Simulation summary

## Sn₅GeSi₄ [No. 160]
GFN1-xTB (tight binding) results
mean atomic volume: 27.7 Å³/atom

## CsCl-type TlBr [No. 221]
PBEsol results
electron effective mass: 0.17 m_e
measured: electron mass = 0.5 m_e (cubic, polaron)